Calculated properties

Calculations on ZrO₂ (polar orthorhombic, No. 29) doped with Ca and Ta on 6.25% and 12.5% of the cation sites respectively (cell and ions relaxed to zero stress, single Zr₂₆Ta₄Ca₂O₆₄ SQS cell, single-domain state, 1 along the long axis, 3 along P measured from the fluorite phase) with LDA (remark: not checked against measurements) yield a stiffness matrix element C11 of 375 GPa, a stiffness matrix element C22 of 384 GPa, a stiffness matrix element C33 of 379 GPa, a stiffness matrix element C23 of 136 GPa, a stiffness matrix element C13 of 129 GPa and a stiffness matrix element C12 of 155 GPa. With LDA, we obtain for polar orthorhombic (Pca21) HfO2 with V on 12.5% of the cation sites and N on 6.25% of the anion sites (stress-free, one quasi-random Hf28V4O60N4 cell, single domain, axis 1 the long one and 3 along the polarization as counted from fluorite) (remark: not checked against measurements) a stiffness matrix element C11 of 227 GPa, a stiffness matrix element C22 of 352 GPa, a stiffness matrix element C33 of 366 GPa, a stiffness matrix element C23 of 115 GPa, a stiffness matrix element C13 of 68 GPa and a stiffness matrix element C12 of 76 GPa. Calculations on polar orthorhombic (Pca21) HfO2 with Ca on 3.12% of the cation sites and W on 3.12% of the cation sites (stress-free, one quasi-random Hf30CaWO64 cell, single domain, axis 1 the long one and 3 along the polarization as counted from fluorite) with r2SCAN (remark: not checked against measurements) yield a stiffness matrix element C11 of 345 GPa, a stiffness matrix element C22 of 399 GPa, a stiffness matrix element C33 of 391 GPa, a stiffness matrix element C23 of 127 GPa, a stiffness matrix element C13 of 98 GPa and a stiffness matrix element C12 of 131 GPa. With PBEsol, we obtain for polar orthorhombic (Pca21) HfO2 with C on 3.12% of the anion sites and compensating vacancies on 3.12% of the O sites (stress-free, Hf32C2O60 cell, single domain, axis 1 the long one and 3 along the polarization as counted from fluorite) (remark: not checked against measurements) a stiffness matrix element C11 of 386 GPa, a stiffness matrix element C22 of 380 GPa, a stiffness matrix element C33 of 378 GPa, a stiffness matrix element C23 of 130 GPa, a stiffness matrix element C13 of 122 GPa and a stiffness matrix element C12 of 155 GPa. With r²SCAN+rVV10, we obtain for polar orthorhombic (Pca21) HfO2 with Tb on 18.8% of the cation sites and compensating vacancies on 4.69% of the O sites (stress-free, one quasi-random Hf26Tb6O61 cell, single domain, axis 1 the long one and 3 along the polarization as counted from fluorite) (remark: not checked against measurements; the polar phase is strongly distorted) a stiffness matrix element C11 of 370 GPa, a stiffness matrix element C22 of 400 GPa, a stiffness matrix element C33 of 386 GPa, a stiffness matrix element C23 of 134 GPa, a stiffness matrix element C13 of 120 GPa and a stiffness matrix element C12 of 141 GPa. With PBEsol, we obtain for polar orthorhombic (Pca21) ZrO2 with Mg on 3.12% of the cation sites, compensating vacancies on 1.56% of the O sites and uncompensated vacancies on 3.12% of the O sites (stress-free, one quasi-random Zr31MgO61 cell, single domain, axis 1 the long one and 3 along the polarization as counted from fluorite) (remark: not checked against measurements) a stiffness matrix element C11 of 327 GPa, a stiffness matrix element C22 of 354 GPa, a stiffness matrix element C33 of 346 GPa, a stiffness matrix element C23 of 121 GPa, a stiffness matrix element C13 of 107 GPa and a stiffness matrix element C12 of 133 GPa. With r²SCAN+rVV10, we obtain for o-ZrO₂ (Pca2_1) anion-codoped with N (1.56% of the anion sites) and H (1.56% of the anion sites) (no applied stress, Zr₃₂O₆₂NH model cell, single-domain crystal, axis convention: 1 the longest axis, 3 parallel to P on the fluorite-referenced branch) (remark: not checked against measurements) a stiffness matrix element C11 of 380 GPa, a stiffness matrix element C22 of 386 GPa, a stiffness matrix element C33 of 380 GPa, a stiffness matrix element C23 of 128 GPa, a stiffness matrix element C13 of 113 GPa and a stiffness matrix element C12 of 147 GPa. With r2SCAN, we obtain for Al-doped ferroelectric orthorhombic ZrO₂ (Pca2_1) with 12.5% of the cations substituted, the dopants clustered on neighboring sites and charge-compensating vacancies on 3.12% of the O sites (no applied stress, Zr₂₈Al₄O₆₂ model cell, single-domain crystal, axis convention: 1 the longest axis, 3 parallel to P on the fluorite-referenced branch) (remark: not checked against measurements) a stiffness matrix element C11 of 272 GPa, a stiffness matrix element C22 of 346 GPa, a stiffness matrix element C33 of 356 GPa, a stiffness matrix element C23 of 104 GPa, a stiffness matrix element C13 of 73 GPa and a stiffness matrix element C12 of 105 GPa. With r²SCAN+rVV10, we obtain for polar orthorhombic (Pca21) Hf0.5Zr0.5O2 with La on 6.25% of the cation sites, Y on 6.25% of the cation sites and compensating vacancies on 3.12% of the O sites (stress-free, one quasi-random Hf14Zr14La2Y2O62 cell, single domain, axis 1 the long one and 3 along the polarization as counted from fluorite) (remark: not checked against measurements) a stiffness matrix element C11 of 333 GPa, a stiffness matrix element C22 of 366 GPa, a stiffness matrix element C33 of 370 GPa, a stiffness matrix element C23 of 133 GPa, a stiffness matrix element C13 of 120 GPa and a stiffness matrix element C12 of 140 GPa. With HSE06, we obtain for HfO₂ (polar orthorhombic, No. 29) doped with Sc and Mo on 12.5% and 6.25% of the cation sites respectively (cell and ions relaxed to zero stress, single Hf₂₆Sc₄Mo₂O₆₄ SQS cell, single-domain state, 1 along the long axis, 3 along P measured from the fluorite phase) (remark: not checked against measurements) a stiffness matrix element C11 of 276 GPa, a stiffness matrix element C22 of 371 GPa, a stiffness matrix element C33 of 379 GPa, a stiffness matrix element C23 of 111 GPa, a stiffness matrix element C13 of 64 GPa and a stiffness matrix element C12 of 97 GPa.